{"compound": "2D heterostructure PtSe2/MoSi2N4", "method": "r2SCAN+rVV10", "interlayer adhesion energy [meV/Å^2]": 16.7, "interlayer spacing [Å]": 3.42, "interface dipole potential step [eV]": 0.160}
{"compound": "Ni2In3(01-11)/Zn2SnO4(100) [spinel (110)] interface", "method": "r2SCAN+rVV10", "remark": "this method failed a lab check: work of separation", "work of interfacial separation [J m-2]": 1.40}